With r²SCAN+rVV10//rev-vdW-DF2, we obtain for the elementary step HCOOH(ad) → COOH(ad) + H(ad) on acac-modified Rh(111) (ligand density 1.3 nm⁻²) (1.57 nm² cell, acac: acetylacetonate) (remark: the same calculation in rev-vdW-DF2 missed its lab check on clean surfaces' barriers; the slab's lower magnetic state isn't used) an activation barrier from the adsorbed reactant of 0.42 eV and a reverse activation barrier from the separately adsorbed products of 1.26 eV.